First-principles data

Compound  Case  Functional  Remark  Sole stable charge state within the Al0.25Ga0.75N band gap [e]
substitutional Ga on the Si site near the interface of SiO2 on the polar faces of Al0.25Ga0.75N  2.3 Å deep in a-SiO2 beyond interface no. 1 (metal-polar Al0.25Ga0.75N(0001)), site bound to 4 O  DFT (r2SCAN)  one site in one model; shallow levels aren't counted  -1
O vacancy with added Cl near the Al2O3/Al0.25Ga0.75N(0001) interface  0.8 Å into amorphous Al2O3 from interface 1 (Ga face, (0001), of Al0.25Ga0.75N)  hybrid DFT (HSE06)  one site in one model; shallow levels aren't counted  1